{"compound": "VCr2AlO6", "space_group": "R3", "system": "+2% biaxial strain in the (0001) plane, other dimensions held", "method": "PW91", "remark": "not the ground state", "largest local spin magnetic moment μ_spin [μ_B]": 2.930}
{"compound": "TiMoRu₆", "space_group": "#187", "method": "PW91", "calculated bandgap energy [eV]": 0.00}